Simulation summary

tetragonal Ta$_{2}$Co$_{2}$Rh intermetallic in P4/mbm, #127
functional: r²SCAN
log moment slope with log volume: 7.11
hydrostatic bulk modulus: 239 GPa

tetragonal zirconium iron cobalt phosphide (ZrFeCoP$_{2}$) in I-4m2, #119
functional: r²SCAN
log moment slope with log volume: 2.53
hydrostatic bulk modulus: 190 GPa

rhombohedral Hf$_{3}$TiFe$_{8}$ intermetallic in R3m, #160
functional: r²SCAN
log moment slope with log volume: 1.13
hydrostatic bulk modulus: 149 GPa

monoclinic Ba$_{2}$CuSi$_{2}$O$_{7}$ in C2/c, #15
functional: r²SCAN
log moment slope with log volume: -0.01
hydrostatic bulk modulus: 78.3 GPa